First-principles data

Crystal, Space group, System, Method, Valence band maximum below the vacuum level [eV]
RbCaBrI2, P21/m, "(010) surface, 9.2 Å film", GAM, 5.70
SnAg2S2Te, "Cmc2_1, orthorhombic", "(100) slab, 18.4 Å thick layer", DFT (r2SCAN), 5.38